First-principles data

With RPBE//rev-vdW-DF2, we obtain for the dissociation of adsorbed SiH<sub>4</sub> into adsorbed SiH<sub>3</sub> and H on F-precovered Mo(110) (10.7 F atoms per nm²) (supercell area of 1.12 nm²) (remark: the layer has a lower arrangement that the search missed; the layer rearranges into a higher form than its reference, and a lower one may exist; the top lies below the separated reactants or products) an energy of the transition state relative to the gas-phase reactant of -0.63 eV.